CF3CHO adsorbed on Ir(211)
functional: optB88-vdW//rev-vdW-DF2
remark: the same calculation in rev-vdW-DF2 missed its lab check
adsorption energy (negative values indicate binding): -1.92 eV
formation energy referenced to gas-phase H₂O, CH₄, HF and H₂: 2.76 eV

tetragonal (P42/nmc) HfO₂ with uncompensated O vacancies on 1.56% of the O sites, clamped to the polar phase's (001) plane at -2% biaxial strain, in its own lowest orientation, Hf32O63 cell
functional: r²SCAN+rVV10
remark: this method missed its lab check; functionals disagree widely
average low-frequency dielectric constant at constant strain: 71.7
total (electronic + ionic) out-of-plane dielectric constant at fixed strain, with the fourfold axis normal to the film: 16.7
lowest principal static dielectric constant at constant strain: 16.7
intermediate principal component of the static permittivity tensor (clamped): 81.6
maximum principal value of the clamped static dielectric tensor (constant strain): 116.7